Calculated properties

* VW2CN2 [P-6m2], (11-20) surface, 5.7 Å film: DFT (PBEsol) electronic density of states near the Fermi level (within about 0.2 eV) 0.540 states/eV per atom